rhombohedral ordered Mg0.5Cd0.5S (R-3m) | PBEsol | volume 23.9 Å³/atom